| Formula | System | Functional | Remark | Electromechanical coupling factor kt² [%] |
|---|---|---|---|---|
| Ga-doped wurtzite Al₀.₈₃Sc₀.₁₇N with Ga on 16.7% of cation sites | stress-free, one quasi-random Al32Sc8Ga8N48 cell | DFT-HSE06 | the same calculation in r2SCAN+rVV10 missed its lab check | 10.0 |
| wz-GaN:Zn,Ti with 16.7% Zn and 16.7% Ti as percentages of all cation sites | (0001) film at +2% biaxial strain, one quasi-random Ga32Zn8Ti8N48 cell | DFT-r2SCAN | not checked against measurements | 4.8 |
| Gd-doped wurtzite AlN with Gd on 8.33% of cation sites | (0001) film at -3% biaxial strain, one quasi-random Al44Gd4N48 cell | DFT (LDA) | the same calculation in r2SCAN+rVV10 missed its lab check | 3.7 |
| wz-GaN:Ca,Nb with 4.17% Ca and 2.08% Nb as percentages of all cation sites | stress-free, one quasi-random Ga45Ca2NbN48 cell | DFT (LDA) | not checked against measurements | 2.2 |